First-principles data

- cubic Sn3SiGe4 [P-43m, #215]: r²SCAN+SOC E_f 0.06 eV/atom
- hexagonal MgCo6Ga6 [P6/mmm, #191]: MACE-MPA-0 (machine-learned potential) E_f -0.21 eV/atom
- tetragonal YCo4Al8 [I4/mmm, #139]: PET-OMat-S (machine-learned potential) E_f -0.52 eV/atom
- cubic Sr2TiMnO6 [Fm-3m, #225]: PBE (remark: doubtful: it includes the strain energy of another functional's geometry) E_f -2.92 eV/atom
- rhombohedral MgSc4CdAl2 [R-3m, #166]: revPBE (remark: doubtful: it includes the strain energy of another functional's geometry) E_f -0.29 eV/atom
- monoclinic InSbSe3 [C2/m, #12]: PBE+D3(BJ) E_f -0.38 eV/atom
- trigonal Ba3ZrNb2O9 [P-3m1, #164]: PBEsol (remark: doubtful: it includes the strain energy of another functional's geometry) E_f -3.10 eV/atom
- monoclinic Sr2RuNbO6 [C2/m, #12]: RPBE (remark: doubtful: it includes the strain energy of another functional's geometry) E_f -2.45 eV/atom
- orthorhombic SnTiO3 [Amm2, #38]: PBEsol E_f -2.38 eV/atom
- trigonal SiC [P3m1, #156]: PBEsol (remark: doubtful: it includes the strain energy of another functional's geometry) E_f 0.18 eV/atom; vs expt.: SiC (phase not stated): formation enthalpy = -65.3 kJ/mol, or -0.338 eV/atom (298 K)
- monoclinic Pt3Cd3Ga2 [Pm, #6]: PET-OMat-S (machine-learned potential) E_f -0.29 eV/atom
- orthorhombic Ag2Hg2Cl3Br [Pmm2, #25]: PBE+D3 (remark: doubtful: it includes the strain energy of another functional's geometry) E_f -0.43 eV/atom